Calculated properties

## Ge-Ge scission by HF2⁻(aq) (Ge model cluster: Ge(GeH3)(OH)2-GeH3), extra explicit waters: 4, etchant: 1 M, mechanism: associative
PBE0-D3(BJ)/SMD//B3LYP-D4 results
remark: this method missed its lab check; the change with temperature is unreliable; ωB97M-V's barriers for Ge and SiGe are far above those from measured etch rates
log10 of the Eyring rate constant per bond (s⁻¹) at 80 °C and 1 M etchant: -5.6

## wet-chemical Si-H bond oxidation by aqueous HOCl in a Si(SiH3)3-H cluster representing silicon, 3 extra explicit waters, c(etchant) = 1 mol/L, oxidation in one step
PBE0-D3(BJ)/SMD//B3LYP-D4 results
remark: this method missed its lab check; the change with temperature is unreliable; only the oxidant's O transfer was searched, and its Cl transfer may be much faster
log10 of the Eyring rate constant per bond (s⁻¹) at 80 °C and 1 M etchant: -5.3

## hydrolysis of the Ga–As bond in the GaAs cluster model Ga(OH)2(H2O)-AsH2 by H2O in aqueous solution, neat H₂O, hydrolytic route, 3 added explicit H₂O
LC-ωPBE-D3(BJ)/SMD//B3LYP-D4 results
remark: this method missed its lab check; the change with temperature is unreliable; the metal has fewer neighbors than in many solids, so may react far more easily than its film; the metal may hold too few waters; ωB97M-V's barriers on metals are below measured ones
common logarithm of the transition-state theory (TST) rate per bond per second in pure water at 80 °C: 2.3
common logarithm of the transition-state theory (TST) rate per bond per second in pure water at 160 °C: 2.5

## Si–O bond scission by water in the low-k SiOCH cluster model Si(CH3)F2–OSiH3 under aqueous conditions, 3 additional explicit water molecules, pure water, associative mechanism
DLPNO-CCSD(T)/CBS//B3LYP-D4 plus ωB97M-V/SMD solvation results
remark: this method missed its lab check; the change with temperature is unreliable
common logarithm of the transition-state theory (TST) rate per bond per second in pure water at 80 °C: -1.3
common logarithm of the transition-state theory (TST) rate per bond per second in pure water at 160 °C: -0.3

## the aqueous cleavage of the Si-C bond of SiF3-C2H5 (a cluster model of a low-k film, as made or after a plasma) by water, 3 further explicit waters, in pure water, associative path
r2SCAN-D4/SMD//B3LYP-D4 results
remark: this method missed its lab check; the change with temperature is unreliable
common logarithm of the transition-state theory (TST) rate per bond per second in pure water at 80 °C: -7.6
common logarithm of the transition-state theory (TST) rate per bond per second in pure water at 160 °C: -5.3

## aqueous oxidation of the Si-Si bond of SiH(NH2)2-SiH3 (a cluster model of silicon-rich nitride) by H2O2, 3 additional explicit water molecules, 1 M etchant, stepwise oxidation
DLPNO-CCSD(T)/CBS//B3LYP-D4 plus ωB97M-V/SMD solvation results
remark: this method missed its lab check; the change with temperature is unreliable; rough, as its top isn't a saddle
log10 of the Eyring rate constant per bond (s⁻¹) at 80 °C and 1 M etchant: 1.5

## the aqueous cleavage of the Si-O bond of SiH(GeH3)2-OH (a cluster model of SiGe) by HF, 3 further explicit waters, etchant at 1 mol/L, associative path
PBE0-D3(BJ)/SMD//B3LYP-D4 results
remark: this method missed its lab check; the change with temperature is unreliable
log10 of the Eyring rate constant per bond (s⁻¹) at 80 °C and 1 M etchant: 2.9

## OH⁻ attack on a Si(OH)3-Ge(GeH3)3 cluster representing SiGe with Si–Ge bond rupture in aqueous medium, extra explicit waters: 3, etchant: 1 M, mechanism: associative
PBE0-D3(BJ)/SMD//B3LYP-D4 results
remark: this method missed its lab check; the change with temperature is unreliable; ωB97M-V's barriers for Ge and SiGe are far above those from measured etch rates
log10 of the Eyring rate constant per bond (s⁻¹) at 80 °C and 1 M etchant: 3.9

## HF2⁻ attack on a Zr(OH)3-OZr(OH)3 cluster representing ZrO2 with Zr–O bond rupture in aqueous medium, with 6 extra explicit water molecules and 1 M etchant, route where the new group first attaches to the metal
PBE0-D3(BJ)/SMD//B3LYP-D4 results
remark: this method missed its lab check; the change with temperature is unreliable; the metal has fewer neighbors than in many solids, so may react far more easily than its film; the metal may hold too few waters; ωB97M-V's barriers on metals are below measured ones; forms with a further bridge, which can be much lower, were left out
log10 of the Eyring rate constant per bond (s⁻¹) at 80 °C and 1 M etchant: 4.4

## the aqueous cleavage of the Si-C bond of SiF3-CH2SiH3 (a cluster model of SiC or SiCO) by water (helped by NH3), 3 further explicit waters, etchant at 1 mol/L, associative path
PBE0-D3(BJ)/SMD//B3LYP-D4 results
remark: this method missed its lab check; the change with temperature is unreliable
log10 of the Eyring rate constant per bond (s⁻¹) at 80 °C and 1 M etchant: -6.5

## combined attack of H3PO4(aq) and H3O⁺(aq) that cleaves the Si–N bond in silicon nitride modeled as the cluster SiH(OH)2-NHSiH3, 3 extra explicit H2O, [preassociated etchant] = 1 M, associative mechanism
ωB97M-V/C-PCM//B3LYP-D4 results
remark: this method missed its lab check; the change with temperature is unreliable; ωB97M-V's Si-N barriers are far below those from measured etch rates
log10 of the per-bond transition state theory rate in s⁻¹ at 80 °C with 1 M preformed etchant complex: 8.1
log10 of the per-bond transition state theory rate in s⁻¹ at 160 °C with 1 M preformed etchant complex: 7.2

## aqueous InF2(H2O)-OIn(OH)2(H2O) + H2O2 reaction (In–O cleaved, etchant O–O bond preserved, In2O3 cluster model), with 3 extra explicit water molecules and 1 M etchant, route where the new group first attaches to the metal
r2SCAN-D4/SMD//B3LYP-D4 results
remark: this method missed its lab check; the change with temperature is unreliable; a structure keeps a stray imaginary mode; the metal has fewer neighbors than in many solids, so may react far more easily than its film; the metal may hold too few waters; ωB97M-V's barriers on metals are below measured ones; forms with a further bridge, which can be much lower, were left out
log10 of the Eyring rate constant per bond (s⁻¹) at 80 °C and 1 M etchant: 6.7

## aqueous oxidation of the Ge-Ge bond of Ge(OGeH3)2(GeH3)-GeH3 (a cluster model of germanium under its native oxide) by H2O2, 3 additional explicit water molecules, 1 M etchant, stepwise oxidation
PBE0-D3(BJ)/SMD//B3LYP-D4 results
remark: this method missed its lab check; the change with temperature is unreliable; ωB97M-V's barriers for Ge and SiGe are far above those from measured etch rates
log10 of the Eyring rate constant per bond (s⁻¹) at 80 °C and 1 M etchant: -6.6

## cleavage of the Si–O bond in Si(CH3)(OH)2-OSiH3, a molecular model of low-k organosilicate glass, by aqueous H3PO4, with 1 more explicit water and 1 M etchant, adduct-forming associative path
LC-ωPBE-D3(BJ)/SMD//B3LYP-D4 results
remark: this method missed its lab check; the change with temperature is unreliable
log10 of the Eyring rate constant per bond (s⁻¹) at 80 °C and 1 M etchant: -2.2
log10 of the Eyring rate constant per bond (s⁻¹) at 160 °C and 1 M etchant: -1.1

## aqueous Si-Cl bond hydrolysis in the halogen-etched Si model cluster Si(SiH3)3-Cl, 4 additional explicit water molecules, pure water, associative mechanism
ωB97M-V/C-PCM//B3LYP-D4 results
remark: this method missed its lab check; the change with temperature is unreliable
common logarithm of the transition-state theory (TST) rate per bond per second in pure water at 80 °C: 6.3
common logarithm of the transition-state theory (TST) rate per bond per second in pure water at 160 °C: 5.9

## combined attack of H3PO4(aq) and H3O⁺(aq) that cleaves the Si–N bond in silicon nitride modeled as the cluster Si(OH)3-N(SiH3)2, 3 extra explicit H2O, [preassociated etchant] = 1 M, associative mechanism
ωB97M-V/C-PCM//B3LYP-D4 results
remark: this method missed its lab check; the change with temperature is unreliable; ωB97M-V's Si-N barriers are far below those from measured etch rates
log10 of the per-bond transition state theory rate in s⁻¹ at 80 °C with 1 M preformed etchant complex: 3.1
log10 of the per-bond transition state theory rate in s⁻¹ at 160 °C with 1 M preformed etchant complex: 2.9

## aqueous-phase peracetic acid oxidation of the Ge-Sn bond in a GeH2(OH)-SnH3 cluster representing GeSn, 3 extra explicit waters, c(etchant) = 1 mol/L, oxidation in one step
r2SCAN-D4/SMD//B3LYP-D4 results
remark: this method missed its lab check; the change with temperature is unreliable; another saddle is lower in this method
log10 of the Eyring rate constant per bond (s⁻¹) at 80 °C and 1 M etchant: -1.3

## the aqueous cleavage of the Ge-Si bond of GeH(SiH3)2-SiH3 (a cluster model of SiGe) by water (helped by NH3), 3 further explicit waters, etchant at 1 mol/L, direct path with no adduct
PBE0-D3(BJ)/SMD//B3LYP-D4 results
remark: this method missed its lab check; the change with temperature is unreliable; ωB97M-V's barriers for Ge and SiGe are far above those from measured etch rates
log10 of the Eyring rate constant per bond (s⁻¹) at 80 °C and 1 M etchant: -13.2

## aqueous Si–O hydrolysis (cluster: Si(OH)3-OSi(OH)F2, model for: SiO2, reagent: H2O, assisting species: H3PO4), extra explicit waters: 3, etchant: 1 M, mechanism: associative
PBE0-D3(BJ)/SMD//B3LYP-D4 results
remark: this method missed its lab check
log10 of the Eyring rate constant per bond (s⁻¹) at 25 °C and 1 M etchant: 0.1

## aqueous H2O2 with NH3 oxidizing the Ge-Ge bond of the germanium model cluster Ge(GeH3)3-GeH3, one-step oxidation mechanism, with 3 additional explicit waters, etchant as a preformed complex at 1 M
PBE0-D3(BJ)/SMD//B3LYP-D4 results
remark: this method missed its lab check; the change with temperature is unreliable; ωB97M-V's barriers for Ge and SiGe are far above those from measured etch rates
log10 of the per-bond transition state theory rate in s⁻¹ at 80 °C with 1 M preformed etchant complex: -7.2

## oxidation of the Ge–Ge bond in the Ge model cluster Ge(GeH3)3-GeH3 by aqueous H2O2, 3 extra explicit waters, c(etchant) = 1 mol/L, oxidation in one step
ωB97M-V/C-PCM//B3LYP-D4 results
remark: this method missed its lab check; ωB97M-V's barriers for Ge and SiGe are far above those from measured etch rates
log10 of the Eyring rate constant per bond (s⁻¹) at 25 °C and 1 M etchant: -18.7

## cleavage of the B–N bond between B(NH2)(OH) and NHB(NH2)2 by HF and H3O⁺ (aq), cluster model of BN, 3 extra explicit H2O, [preassociated etchant] = 1 M, associative mechanism
PBE0-D3(BJ)/SMD//B3LYP-D4 results
remark: this method missed its lab check; the change with temperature is unreliable; probably overstates the barrier, as another protonated group would leave first; rough, as its top isn't a saddle
log10 of the per-bond transition state theory rate in s⁻¹ at 80 °C with 1 M preformed etchant complex: 3.8

## Si-O cleavage by aqueous HO2⁻ (O-O bond preserved) in a Si(OSiH3)3-OH cluster representing SiO2, extra explicit waters: 3, etchant: 1 M, mechanism: associative
ωB97M-V/C-PCM//B3LYP-D4 results
remark: this method missed its lab check
log10 of the Eyring rate constant per bond (s⁻¹) at 25 °C and 1 M etchant: 0.4

## the aqueous cleavage of the Si-F bond of Si(SiH3)3-F (a cluster model of silicon after a halogen's etch) by water, 6 further explicit waters, in pure water, associative path
LC-ωPBE-D3(BJ)/SMD//B3LYP-D4 results
remark: this method missed its lab check; the change with temperature is unreliable; rough, as its top isn't a saddle
common logarithm of the transition-state theory (TST) rate per bond per second in pure water at 80 °C: 2.7

## H3O⁺-mediated Sc–O bond hydrolysis in ScF2(H2O)–OSc(OH)2(H2O) (Sc2O3 cluster model) in aqueous solution, hydrolytic pathway, 1 M etchant, 3 added explicit waters
LC-ωPBE-D3(BJ)/SMD//B3LYP-D4 results
remark: this method missed its lab check; the change with temperature is unreliable; the metal has fewer neighbors than in many solids, so may react far more easily than its film; the metal may hold too few waters; ωB97M-V's barriers on metals are below measured ones; forms with a further bridge, which can be much lower, were left out
log10 of the Eyring rate constant per bond (s⁻¹) at 80 °C and 1 M etchant: 5.7
log10 of the Eyring rate constant per bond (s⁻¹) at 160 °C and 1 M etchant: 7.0

## aqueous H2O2 oxidizing the Si-Si bond of the silicon model cluster Si(OH)3-Si(OH)3, 3 additional explicit water molecules, 1 M etchant, stepwise oxidation
LC-ωPBE-D3(BJ)/SMD//B3LYP-D4 results
remark: this method missed its lab check; the change with temperature is unreliable
log10 of the Eyring rate constant per bond (s⁻¹) at 80 °C and 1 M etchant: -5.0

## cleavage of the Si–N bond in the oxynitride cluster model Si(OSiH3)(NH2)2–NHSiH3 of silicon oxynitride by F⁻ and NH4⁺ in water, 3 extra explicit H2O, [preassociated etchant] = 1 M, associative mechanism
LC-ωPBE-D3(BJ)/SMD//B3LYP-D4 results
remark: this method missed its lab check; the change with temperature is unreliable; probably overstates the barrier, as another protonated group would leave first; ωB97M-V's Si-N barriers are far below those from measured etch rates
log10 of the per-bond transition state theory rate in s⁻¹ at 80 °C with 1 M preformed etchant complex: 4.3

## the aqueous cleavage of the Sn-O bond of Sn(CH3)2(OH)-OSn(OH)2CH3 (a cluster model of a tin-oxo resist) by HF, 3 further explicit waters, etchant at 1 mol/L, a path on which the metal first binds the new group
ωB97M-V/C-PCM//B3LYP-D4 results
remark: this method missed its lab check; the change with temperature is unreliable; the metal has fewer neighbors than in many solids, so may react far more easily than its film; the metal may hold too few waters; ωB97M-V's barriers on metals are below measured ones; forms with a further bridge, which can be much lower, were left out
log10 of the Eyring rate constant per bond (s⁻¹) at 80 °C and 1 M etchant: 7.7

## breaking of the Al-P bond in a cluster model of AlP, Al(OH)2(H2O)-PH2, on reaction with HCl in the aqueous phase, 1 M pre-complexed etchant, +3 explicit H2O, new metal-ligand bond forms first
LC-ωPBE-D3(BJ)/SMD//B3LYP-D4 results
remark: this method missed its lab check; the change with temperature is unreliable; the metal has fewer neighbors than in many solids, so may react far more easily than its film; the metal may hold too few waters; ωB97M-V's barriers on metals are below measured ones
log10 of the per-bond transition state theory rate in s⁻¹ at 80 °C with 1 M preformed etchant complex: 6.9

## splitting of the silicon model compound SiH(SiH3)2-SiH3 at the Si-Si bond by the F⁻ anion in water, no further explicit waters, etchant at 1 mol/L, associative path
PBE0-D3(BJ)/SMD//B3LYP-D4 results
remark: this method missed its lab check; the change with temperature is unreliable; rough, as its top isn't a saddle; with so few waters the barrier may be far off
log10 of the Eyring rate constant per bond (s⁻¹) at 80 °C and 1 M etchant: 2.1

## Si–Si bond oxidation by H2O2 in the presence of HF in water (SiH2(OH)-SiH3 cluster model of Si), stepwise oxidation mechanism, with 3 additional explicit waters, etchant as a preformed complex at 1 M
r2SCAN-D4/SMD//B3LYP-D4 results
remark: this method missed its lab check; the change with temperature is unreliable
log10 of the per-bond transition state theory rate in s⁻¹ at 80 °C with 1 M preformed etchant complex: 3.5

## Si-N bond-breaking reaction in wet etching of silicon nitride (modeled as a Si(OH)3-NHSi(OH)3 cluster) by aqueous OH⁻ with N(CH3)4⁺, 3 extra explicit H2O, [preassociated etchant] = 1 M, associative mechanism
ωB97M-V/C-PCM//B3LYP-D4 results
remark: this method missed its lab check; the change with temperature is unreliable; ωB97M-V's Si-N barriers are far below those from measured etch rates
log10 of the per-bond transition state theory rate in s⁻¹ at 80 °C with 1 M preformed etchant complex: 4.5